The (Ba_Hf–v_O) defect complex in m-HfO2 (charge -1, spin 1/2, on the O site with 3 Hf at a mean 2.08 Å, about C1 symmetry, nucleus: O with 3 Hf at 2.06 to 2.17 Å, 3.71 Å from the atom with the most spin) was studied in HSE, where its principal ¹⁷O hyperfine value (smallest in size) equals -6.17 MHz, its principal ¹⁷O hyperfine value (middle in size) equals -6.50 MHz, its principal ¹⁷O hyperfine value (largest in size) equals -10.2 MHz and its core-polarization part of the isotropic ¹⁷O hyperfine coupling equals 0.54 MHz.